First-principles data

Si(111), with one H on each top Si atom, recoil ejection of H from the surface, kick 25° from the outward normal at a random open azimuth to the H atom, which has 1 H-Si bond to the surface and is outermost, 1.15 nm² cell at 0 K
functional: r²SCAN
remark: on a coarse k-mesh that may miss the band edges
theoretical energy gap of the slab prior to the recoil event: 1.46 eV

gas-phase proton-transfer ligand exchange between MoOF4 and CH3CH(CH3)OH forming MoO(CH3CH(CH3)O)F3 + HF
functional: ωB97X-D3(BJ)
r_Mo–O (new bond in product 1): 1.82 Å
first-product Mayer bond order for the newly created Mo–O bond: 1.10
Hirshfeld charge of Mo in the first product: 1.05 e
interatomic distance R(H-F) of the newly created bond in the second product: 0.93 Å
Mayer bond order of the new H-F bond in the second product: 0.97

hydroxylated m-HfO2(-111) with terminal and bridging OH coverages of 2.3 and 2.3 nm⁻², C atom (in C8H19HfO3; bonded to O and 3 C; one of 2 alike) of the adsorbed product of the step O-Hf(OtBu)3* + H2O → O-Hf(OH)(OtBu)2* + tBuOH (earlier: Hf(OtBu)4 binds at O-H and loses OtBu as tBuOH), 0.76 nm⁻² coverage
functional: HSE06 ΔSCF on r²SCAN+rVV10 geometries
remark: its lab check passed, but had no case like this; the product may have lower forms
C 1s BE (vs. E_vac of the adsorbate-free surface, one-point calibration to experiment): 292.04 eV

rutile tin dioxide in P42/mnm, #136, substitutional Mg on the Sn site (Mg_Sn), total magnetic moment 1 μB for q = -1 and 0 μB for q = -2
functional: r²SCAN
remark: such energies were too low in their lab check
vertical optical emission energy, conduction band to defect, charge -1 before capture: 0.78 eV
E_opt (vertical), hole photoionization to the valence band from charge -1: 0.99 eV

hafnon (hafnium silicate), substitutional Sc on the Hf site (Sc_Hf), dopant-favourable growth limit, (Δμ_Sc, Δμ_Hf) = (-8.22, -9.45) eV with respect to the elements
functional: r²SCAN with HSE06 band edges
remark: not checked against measurements
defect formation energy at the valence band maximum (q = +1): 2.24 eV
defect formation energy at the valence band maximum (q = -1): 3.07 eV
formation energy (E_F = E_g/2): -0.55 eV

oxidative addition reaction PtCl2(CO)2 + HF → PtHCl2F(CO)2 in the gas phase
functional: PW6B95-D3(BJ)//ωB97X-D3(BJ)
remark: the same calculation in ωB97M-V missed its lab check on activation energies; a far lower saddle may exist
activation enthalpy at 298 K relative to the separated reactants on the singlet surface: 303.1 kJ mol⁻¹

α-cristobalite SiO2(101) with 4.9 single silanols per nm², band of the bend of CH bonded to two C and Ir (the 4th highest in wavenumber of 5 such; 2 modes per cell) at the reacting site after the step O-H* + Ir(MeCp)(chd) → O-Ir(chd)* + MeCpH (chd = 1,3-cyclohexadiene), 1.6 nm² cell
functional: GGA-PBEsol
remark: such values missed their lab check in r2SCAN+rVV10; the product may have lower forms
harmonic band position averaged over modes with intensities as weights: 867 cm-1

AlN (aluminum nitride), H–Mg complex (H_i–Mg_Al), charge +1, spin 1/2, about Cs symmetry, nucleus: Al with 4 N at 1.87 to 1.91 Å, 1.91 Å from the atom with the most spin
functional: HSE
e²qQ/h of ²⁷Al: 5.10 MHz
asymmetry parameter η: 0.14
integrated spin magnetization in the atom's Voronoi volume: -0.001 electrons
PAW-sphere s spin population of the atom: -0.003 electrons
spin-up minus spin-down p occupation in the atom's PAW sphere: -0.003 electrons
d-projected spin magnetization within the atom's PAW sphere: 0.005 electrons

interstitial Co in amorphous Ge2As3Se5, charge state q = +3, electron chemical potential at midgap, average over the cells' most stable sites
functional: PBEsol on r²SCAN geometries
remark: not checked against measurements; a learned potential made the glass; the guest binds to a flaw of the glass in some cells; charge or spin leaves the guest in some cells
dissolution energy relative to bulk Co: 1.68 eV
insertion energy relative to an isolated Co atom: -4.15 eV

decomposition of surface-bound CH3CH2I to surface-bound CH2CH2I and H on Ir(111) with 2.9 coadsorbed CH2CHCH2 per nm², simulation cell of 1.03 nm² in the surface plane
functional: harmonic transition-state theory on optB88-vdW//rev-vdW-DF2
remark: the same calculation in rev-vdW-DF2 missed its lab check on clean surfaces' barriers; the layer rearranges into a higher form than its reference, and a lower one may exist; further bonds break past the saddle
log10(k_f/s⁻¹) at 200 °C: 9.4
log10(k_f/s⁻¹) at 300 °C: 10.0
log10(k_f/s⁻¹) at 400 °C: 10.5
log₁₀(k_−1/s⁻¹), reverse step, per site with θ = 1 for each reacting adsorbate, T = 300 °C: 12.3

amorphous oxide with a metal composition of In:Ga:Zn = 2:1:3, In atom (bonded to 5 O; 3.78 Å from the defect) at interstitial H (charge -1; as H on metal; nearest metals Ga at 1.6 Å, In at 2.1 Å, In at 2.9 Å, Zn at 3.4 Å and Ga at 3.7 Å)
functional: LAK on r²SCAN geometries
remark: such values missed their lab check, which had only other elements; a learned potential made the glass; usually not the lowest form at this charge; includes a lasting rearrangement of the glass
¹¹⁵In NQCC (C_Q): 82 MHz

polar Pca2₁ Hf0.75Zr0.25O2 containing Ca on 6.25% of cation sites together with compensating O-site vacancies on 3.12% of O sites, σ = 0, Hf23Zr7Ca2O62 SQS (one configuration), monodomain, direction 1 = longest axis, direction 3 = +P defined from the fluorite structure
functional: r²SCAN+rVV10
remark: not checked against measurements
stress-form piezoelectric constant (e33): -1.22 C m⁻²
stress-form piezoelectric constant (e31): -1.01 C m⁻²
stress-form piezoelectric constant (e32): -1.48 C m⁻²
stress-form piezoelectric constant (e15): -0.15 C m⁻²
stress-form piezoelectric constant (e24): 0.57 C m⁻²

amorphous oxide with a metal composition of In:Ga:Zn = 10:1:1, O atom (bonded to 2 In and 1 Ga at 1.80 to 2.12 Å), defect-free, melt-quenched sample 6
functional: LAK on r²SCAN geometries
remark: such values missed their lab check; a learned potential made the glass
¹⁷O quadrupolar coupling constant C_Q: 4.44 MHz

the gas-phase dissociative electron attachment e⁻ + TiPh(OMe)3 → Ti(OMe)3⁻ + Ph
functional: ωB97M-V//ωB97X-D3(BJ)
remark: not checked against measurements
thermodynamic threshold energy at 0 K: 2.71 eV

gas-phase ligand exchange Ti(N(CH3)2)2Cl2 + Al(CH3)3 → Ti(N(CH3)2)(CH3)Cl2 + Al(N(CH3)2)(CH3)2
functional: ωB97M-V//ωB97X-D3(BJ)
remark: not checked against measurements
ΔH_r(T = 298 K): 22.6 kJ mol⁻¹
reaction Gibbs energy Δ_rG at 100 °C and 1 bar: 21.8 kJ mol⁻¹
reaction Gibbs energy Δ_rG at 200 °C and 1 bar: 20.8 kJ mol⁻¹
reaction Gibbs energy Δ_rG at 300 °C and 1 bar: 19.7 kJ mol⁻¹
reaction Gibbs energy Δ_rG at 400 °C and 1 bar: 18.5 kJ mol⁻¹

corundum (alumina), Mo interstitial (Mo_i), charge +1, spin 1/2, about Ci symmetry, nucleus: O with 4 Al at 1.88 to 2.14 Å and 1 Mo at 2.12 Å, 2.12 Å from the atom with the most spin, mean of 2 alike
functional: PBEsol on HSE06 geometries
¹⁷O isotropic hyperfine coupling constant: 2.08 MHz
electron–nuclear dipolar coupling constant T for ¹⁷O (A∥ = A_iso + 2T): -4.15 MHz
e²qQ/h for ¹⁷O: 1.72 MHz
integrated spin magnetization in the atom's Voronoi volume: 0.038 electrons

amorphous ZrO2 film on amorphous Al2O3, O atom (bonded to 2 Al at 1.80 to 1.83 Å and 1 Zr at 2.17 Å; 4.7 Å from the defect's centre; 0.1 Å into the amorphous ZrO2 from the interface) at an O vacancy (charge +2; 0.9 Å into the amorphous Al2O3 from the interface) in a stack
functional: PBEsol ΔSCF on HSE06 geometries
remark: atoms' shifts narrowly missed their lab check; one small model of the interface; includes a wider rearrangement of the stack; atoms move off their sites
O 1s binding energy shift relative to the average inside the defect-free amorphous ZrO2: 1.24 eV
initial-state contribution to the O 1s core-level shift relative to the mean line position inside defect-free amorphous ZrO2: 0.53 eV
final-state shift ΔE_FS(O 1s) vs. the mean line inside a-ZrO2 without the defect: 0.71 eV

pristine Nb(110), Cl atom (bonded to 3 Nb of the surface) of the adsorbed product of the step MoCl5 → MoCl4* + Cl*, 0.81 nm⁻² coverage
functional: RPBE ΔSCF on r²SCAN+rVV10 geometries
remark: not checked against measurements; the product may have lower forms
Cl 2p3/2 BE shift (after adding the work function of the surface without adsorbates, reference: Cl attached to H in HCl vapor): -3.48 eV

the product complex of the gas-phase ligand exchange GaHF2 + AlH3 → GaH2F + AlH2F, singlet
functional: ωB97X-D3(BJ)
entropy difference ΔS vs. free reactants (298 K, 1 bar): -141.7 J/(mol K)
length of the extra gallium-aluminum bond connecting the two reaction partners: 2.72 Å
bond order (Mayer) of the additional Ga···Al bonding interaction between the reactants: 0.20
length of the extra gallium-hydrogen bond connecting the two reaction partners: 1.72 Å
bond order (Mayer) of the additional Ga···H bonding interaction between the reactants: 0.51
length of the extra fluorine-aluminum bond connecting the two reaction partners: 1.76 Å

4H-SiC slab with SiO2-covered polar surfaces, C atom (bonded to 1 H at 1.09 Å, 1 C at 1.70 Å and 2 Si at 1.86 to 1.87 Å; 3.8 Å from the defect's centre; 0.1 Å into the amorphous SiO2 from the interface at the Si face (0001) of 4H-SiC) at an O vacancy (charge +2; 2.7 Å into the amorphous SiO2 from the interface at the Si face (0001) of 4H-SiC) in a stack
functional: PBEsol ΔSCF on HSE06 geometries
remark: atoms' shifts narrowly missed their lab check; one small model of the interface; a final state kept from drawing electrons into an empty level; not converged with the cell's size
C 1s binding energy shift with respect to the same atom without the defect: 2.19 eV
initial-state component of the C 1s CLS vs. the same atom in the defect-free cell: 2.14 eV

gaseous Ta(CH2Ph)Cl4, name: (benzyl)tetrachlorotantalum
functional: binary-encounter-Bethe (BEB) theory on G0W0 levels//ωB97X-D3(BJ)
remark: not checked against measurements
total electron ionization (EI) cross-section maximum: 35.1 Å²
electron kinetic energy at the ionisation cross-section peak (E_peak): 70 eV

amorphous oxide with a metal composition of In:Ga:Zn = 1:4:1, O atom (bonded to 3 Ga; 2.62 Å from the defect) at interstitial H (charge -1; as a hydroxyl; nearest metals Zn at 2.4 Å, Ga at 2.4 Å, Ga at 2.4 Å, Ga at 2.5 Å and Ga at 2.7 Å)
functional: r²SCAN
remark: such values missed their lab check; a learned potential made the glass; metals trap two of the electrons, and in HSE06 such forms are almost never as stable as charge +1; includes a lasting rearrangement of the glass
¹⁷O quadrupolar coupling constant C_Q: 6.31 MHz
electric field gradient asymmetry parameter: 0.28

In0.5Ga0.5As(110) (clean surface), O atom (in OH; bonded to H, and to Ga of the surface; accepting an H bond from O) of reacted H2O2 (split into OH (on As) and OH (on Ga)), 0.69 nm⁻² coverage
functional: PBEsol ΔSCF on r²SCAN+rVV10 geometries
remark: not checked against measurements; the alloy is an ordered stand-in; other products may be lower
O 1s XPS chemical shift vs. O bonded to both H and O in the free H2O2 molecule: -5.25 eV

bare Co(0001), surface Co atom (bonded to 9 Co, and to Al and Cl of the adsorbate; 0.1 Å above the adsorbate-free surface's top heavy atom) beside the adsorbed product of the step AlCl3 → AlCl2* + Cl*, coverage 1.19 per nm²
functional: RPBE ΔSCF on r²SCAN+rVV10 geometries
remark: its lab check passed, but had no case like this; its calibration, in a metal, may not carry over; the product may have lower forms; about the mean of a spin-split line
Co 2p3/2 core-level binding energy relative to E_F (calibrated against one experimental peak): 778.08 eV

amorphous oxide with a metal composition of In:Ga:Zn = 3:1:1, O atom (neighbours Ga at 1.88 Å (which has 3 O), In at 2.07 Å (5 O), In at 2.10 Å (6 O); 2.94 Å from the defect) at an O vacancy (charge 0; the missing O was bonded to 2 In, 1 Ga and 1 Zn; nearest metals Ga at 1.4 Å, In at 2.0 Å, In at 2.2 Å, Zn at 2.6 Å and Ga at 3.2 Å), spectral broadening 1 eV, measured ZnO peak used as the energy calibration standard
functional: LAK with a full core hole on r²SCAN geometries
remark: not checked against measurements; a learned potential made the glass; it may ionize in a larger cell
O K-edge absorption cross section at the 1st of 2 peaks: 0.82 Mb
σ_peak (O K-edge, 2nd of 2 peaks): 0.90 Mb

Si_2Ge≡Ge• dangling bond with added Cl, near the SiO2/relaxed Si0.5Ge0.5(001) interface, Si0.5Ge0.5 side of interface 2, d = 0.5 Å
functional: HSE
remark: one site in one model
total spin magnetic moment (q = 0): 0.00 μ_B
Cl–Ge bond length, the shortest bond of the Cl atom, in charge state 0: 2.172 Å
intrinsic atomic orbital (IAO) partial charge of Cl in charge state 0: -0.29 e

bixbyite yttrium oxide, vacancy on the Y sublattice (V_Y), at the Y site with 6 O neighbors (average distance 2.28 Å), spin moment 1 μB in the -2 charge state and 0 μB in the -3 charge state
functional: HSE
remark: one charge is never the lowest (negative U); such energies were too low in their lab check
vertical optical emission energy, conduction band to defect, charge -2 before capture: 2.74 eV
E_abs for electron photoemission to the conduction band from q = -3 (vertical): 5.04 eV

near-interface O vacancy complexed with 2 H atoms at a-Al2O3/monolayer MoS2, 1.5 angstroms inside the Al2O3 (amorphous) from interface 1
functional: HISS
remark: one site in one model; includes a wider rearrangement of the stack; a lower structure may be missing; the passivant doesn't stay bonded at the defect; an unsure charge correction; not checked against measurements
binding energy (positive if bound) relative to 2 free H atoms (Fermi level at the VBM of monolayer MoS2): 8.20 eV
binding energy (positive if bound) relative to 2 free H atoms (Fermi level at mid-gap of monolayer MoS2): 6.06 eV

N-substituted ZnSe (F-43m, 3.12% N occupancy on the Se site, 6.9×10²⁰ cm⁻³), periodically repeated neutral dopants, lattice constants fixed at the undoped r2SCAN values, no SOC
functional: HSE06 on r²SCAN geometries
remark: not checked against measurements
Ω_cell × rms hole–dopant matrix element M_kk′ for k and k′ 0.55 Å⁻¹ apart at 0.19 eV from the band edge: 46 eV Å³

amorphous Ga-Zn oxide (Ga:Zn = 1:2), O atom (bonded to 1 Ga and 2 Zn; 2.33 Å from the defect) at interstitial H (charge +1; as a hydroxyl; nearest metals Zn at 2.5 Å, Zn at 2.5 Å, Zn at 2.5 Å, Zn at 2.8 Å and Zn at 2.8 Å)
functional: HSE06 on r²SCAN geometries
remark: such values missed their lab check; a learned potential made the glass
¹⁷O quadrupolar coupling constant C_Q: 4.57 MHz

BaF2(111) slab, ligand transfer F* + BCl3 → Cl* + BFCl2, which hands Cl to a top Ba atom (originally bonded to 7 F), lateral cell area of 1.48 nm²
functional: HSE06-D3(BJ)//r²SCAN+rVV10
remark: not checked against measurements
ΔE_min of the bound states found relative to the separated reactants: -2.59 eV
ΔE from the most strongly bound state found to the isolated products: 1.61 eV

β-gallium oxide in C2/m, #12, substitutional Mn on the Ga site (Mn_Ga), neutral defect with 4 unpaired electrons on the octahedrally coordinated Ga site, at 1×10²⁰ cm⁻³, orientation-averaged
functional: r²SCAN + T-matrix and Boltzmann transport
remark: this method missed its lab check; leaves out scattering by the defect's spin or reorientation
thermal conductivity (lattice part, 200 K): 27.8 W/(m K)
thermal conductivity (lattice part, 400 K): 12.6 W/(m K)
thermal conductivity (lattice part, 600 K): 8.28 W/(m K)